DFT results

Q: What does r2SCAN on r2SCAN+rVV10 geometries give for an N atom (in C8H25HfN4; bonded to 2 C and Hf; accepting an H bond from O; one of 2 alike) of reacted Hf(NMe2)4 (turned into C8H25HfN4 (with H from the slab, on O)) on 4H-SiC(0001) surface with one OH bonded to each topmost Si atom (θ = 1.02 nm⁻²) (remark: an idealized termination; other products may be lower)?
A: The Q$_{Bader}$ of N (ground state) is -1.27 e, the N Bader charge (core-hole state, incl. hole charge) is -1.19 e, the Bader electron gain ΔN of the adsorbate in response to core ionization (overestimates the transferred charge) is 0.14 and the initial-state N 1s CLS range over like atoms (max − min) is 0.25 eV.

Task: estimate the scalar-relativistic CCSD(T) result for an isolated pair of neutral Zn and Sb atoms (lowest electronic state found, head-on collision, by centre-of-mass energy) (remark: not checked against measurements).
Answer: closest-approach distance at 1 eV 2.203 angstrom, closest-approach distance at 3 eV 1.904 angstrom, closest-approach distance at 10 eV 1.641 angstrom, closest-approach distance at 30 eV 1.383 angstrom, closest-approach distance at 100 eV 1.111 angstrom and closest-approach distance at 300 eV 0.882 angstrom

Task: estimate the DFT (r2SCAN) result for a Zn atom (neighbours O at 1.89, 1.90, 1.95 and 2.27 Å; nearest metal Zn at 2.97 Å; 2.9 Å from the defect) at interstitial H (charge +1; as a hydroxyl; nearest metals Ga at 2.4 Å, Zn at 2.5 Å, Zn at 2.6 Å, In at 2.9 Å and Zn at 2.9 Å) in amorphous InGaZnO$_{4}$ quenched at 270 K/ps (remark: not checked against measurements; a learned potential made the glass; includes a lasting rearrangement of the glass; without the cell's charged background, about 0.2 eV higher per unit of positive charge; with the core hole its sign may differ).
Answer: Zn 1s binding energy shift in the initial-state approximation, relative to the Zn mean in the pristine film 0.25 eV and Zn 1s binding energy shift in the initial-state approximation, relative to the same atom without the defect 0.34 eV

Task: estimate the RPBE result for a single Cu adatom at an A-type step on Cu(111) with Co in every other edge site (remark: the same calculation in r2SCAN+rVV10 missed its lab check on metal adatoms; the added element's arrangement is assumed).
Answer: adatom adsorption energy at the lower step edge, referenced to the isolated atom (negative if bound) -2.869 eV

Q: What does rev-vdW-DF2 give for N adlayer on the mixed Al/Ni-terminated NiAl(110) surface (in-plane cell area 0.94 nm²) (remark: lies above a mixture of thinner and denser layers in rev-vdW-DF2)?
A: The φ (coverage 4.3 nm⁻²) is 4.99 eV and the mean net charge per adsorbate from Bader analysis, coverage 4.3 per nm² is -1.83 e.

Task: estimate the HSE06-D3(BJ)//r2SCAN+rVV10 result for the reaction Ge2H6 → GeH2(GeH3)* + H* (opening one of the surface's Si-O bonds) on amorphous SiO$_{2}$ after drying, with exposed, strained Si and a free OH coverage of 1.4 per nm² (A = 1.45 nm² per cell) (remark: not checked against measurements; one patch of a glass that a learned potential made; the slab has a lower form).
Answer: ΔE$_{rxn}$ (separated reactants → adsorbed products) -1.23 eV

Task: estimate the harmonic transition-state theory on rev-vdW-DF2 result for MoO$_{2}$F* → MoO$_{2}$* + F* on Mo(110) already carrying 10.7 × 10¹⁴ O adatoms/cm² (in-plane cell area 1.12 nm²) (remark: this method missed its lab check on clean surfaces' barriers; the layer rearranges into a higher form than its reference, and a lower one may exist; the layer has a lower arrangement that the search missed; the barrier may be too high, as the path starts above the reactants' lowest state; the surface itself rearranges).
Answer: log10 of the forward rate constant in s⁻¹ at 200 °C -11.1, log10 of the forward rate constant in s⁻¹ at 300 °C -7.1, log10 of the forward rate constant in s⁻¹ at 400 °C -4.2 and 300 °C reverse rate constant per site at unit coverages, log10(k/s⁻¹) 2.3

Q: What does B3LYP-D4/C-PCM with no outer waters give for [In(C$_{4}$H$_{5}$O$_{4}$)(OH)(H$_{2}$O)$_{4}$]⁺(aq) (octahedral, singlet, ligand bound by 1 carboxyl O, protonated at carboxyl O; ligand, in any protonation state: succinate)?
A: The oxygen–hydrogen bond length for the most positive hydrogen is 0.973 angstrom, the E$_{ZPE}$ is 540.8 kJ/mol and the indium coordination number (CN) is 6.

Q: What does r2SCAN ΔSCF on r2SCAN+rVV10 geometries give for an F atom (bonded to Si; one of 2 alike) of intact adsorbed SiF4 on bare TiSi$_{2}$ (001) substrate (C54 phase) (θ = 0.64 nm⁻²) (remark: its lab check passed, but had no case like this; the thin slab distorts; the surface is metastable, as it has a lower form; a bond of the surface opens)?
A: The binding energy of the F 1s photoemission line (zero at the Fermi level, calibrated using one measured line) is 686.51 eV.

Task: estimate the ωB97M-V//ωB97X-D3(BJ) result for the gas-phase dissociative ionization e⁻ + Ru(allyl)Cl(CO)2 → RuCl(CO)2 + allyl⁺ + 2 e⁻ (remark: not checked against measurements).
Answer: E$_{th}$ (thermochemical, 0 K) 10.28 eV

Task: estimate the harmonic transition-state theory on RPBE//rev-vdW-DF2 result for the reaction Ru(CH2CHCHCH2)(PhEt)* + O* → Ru(CH2CHCHCH2)* + cyclo[C(CH2CH3)CH(O)CHCHCHCH]* on Ru(10-15) (PhEt: ethylbenzene) (remark: the path may rise further; a much lower path may exist; only an estimate, as no saddle converged).
Answer: log₁₀(k$_{1}$/s⁻¹), forward step, per site with θ = 1 for each adsorbed reactant, T = 200 °C -28.3, log₁₀(k$_{1}$/s⁻¹), forward step, per site with θ = 1 for each adsorbed reactant, T = 300 °C -21.7, log₁₀(k$_{1}$/s⁻¹), forward step, per site with θ = 1 for each adsorbed reactant, T = 400 °C -17.0 and 300 °C reverse rate constant per site at unit coverages, log10(k/s⁻¹) -18.2

Q: What does DFT (r2SCAN) give for O_i in a-In-Ga-Zn-O (In:Ga:Zn = 1:1:4) (at a site where it rests at charge 0 as a peroxide ion, with O bonded to Zn at 2.02 Å, Zn at 2.06 Å, In at 2.62 Å, and O bonded to Zn at 2.03 Å, Zn at 2.05 Å, Zn at 2.10 Å, Fermi level at the conduction band minimum, against ½O2) (remark: a learned potential made the glass; not checked against measurements, and a related check on crystals missed; a single hole may be bound too weakly; one site in one model)?
A: The E$_{f}$ (q = -1) is -0.04 eV.